Calculated properties

We ran MACE-MPA-0 (machine-learned potential) on a (010)-oriented surface of ordered Ge₀.₅Si₀.₅O₂ (space group No. 9) (slab thickness = 8.9 Å) and found that its surface energy per unit area is 1.46 J m⁻².
We ran DFT-LDA on a (101)-oriented surface of LaMn₂Si₂ (space group No. 139) (slab thickness = 3.7 Å) and found that its theoretical bandgap energy is 0.00 eV.
We ran GGA-PBEsol on a zinc atom occupying a gallium lattice site (site 2 of 5) in Ga₅AlP₄As₂ (space group No. 156) (Zn doping level: 20%) and found that its unit-cell edge length a is 3.862 Å, its unit-cell parameter c is 19.36 Å, its average bond length at the dopant site (4 nearest neighbors) is 2.368 Å and its ΔV/V (per-atom volumes) is -0.540 %.
We ran PBE+D3(BJ) on germanium monophosphide (space group No. 12) (remark: doubtful) and found that its conduction-band effective mass is 0.26 m_e.
We ran HSE06@PBE on a neutral oxygen vacancy defect in corundum-type gallium sesquioxide (cell size N_atoms = 40) (remark: doubtful: the cell, or its vacuum, may be too small for this result) and found that its theoretical maximum gap around the Fermi energy is 3.174 eV and its theoretical gap between the highest occupied and lowest unoccupied levels is 3.174 eV. When undoped Ga2O3 (α, corundum, R-3c) is measured, the band gap is 5.1 eV.
When a (11-20)-oriented surface of ordered Mg₀.₅Cd₀.₅Te (space group No. 160) (slab thickness = 7.0 Å) is calculated with r2SCAN+rVV10, the IP is 5.76 eV.
When Sb substituting for Se in β-AuSe (space group C2/m) (1 in 18) is calculated with PBE+D3, the N(E) within ~0.4 eV of EF is 0.237 states/eV per atom.
We ran GGA-PBEsol on a sheet of B6PN5 (remark: doubtful: the cell and its end members may not have kept one structure) and found that its mixing enthalpy ΔH_mix with respect to BN and BP in the same 2D structure is 246.2 meV atom⁻¹.
We ran GGA-PBEsol on the (11-20) surface of SrMn2As2 (space group P-3m1) (4.0 Å film) (remark: not the ground state) and found that its net magnetization is 1.35 μB per atom.
When Cr₃Te₂Se (space group No. 187) is calculated with SevenNet-l3i5 (machine-learned potential), the V/N is 22.1 A^3/atom.
When a 2D sheet of SnPb₃S₂Se₂ is calculated with HSE, the theoretical bandgap energy is 1.95 eV.
When a (010)-oriented surface of RuRhCoAl₃ (space group No. 38) (slab thickness = 4.1 Å) is calculated with r²SCAN, the N(E) within ~0.2 eV of EF is 0.876 states/eV per atom.